Calculated properties

We ran DFT (r2SCAN) on tetragonal silver indium bromide AgInBr4 (I-4, tetragonal) (at 3 GPa) and found that its calculated electronic band gap is 2.37 eV.
When cubic Ca3PBr3 (Pm-3m, cubic) (-0.5% uniaxial strain along [001]) is calculated with DFT (PBEsol) (remark: without LO-TO splitting), the ω_max(Γ) is 234 cm-1.
When Mo2Al (P-3m1) is calculated with DFT (PBEsol), the electron-phonon resistivity at 300 K is 14.1 μΩ·cm.
When Bi2SbAsSe2Te4 (Pm) is calculated with r2SCAN0, the calculated electronic band gap is 1.33 eV.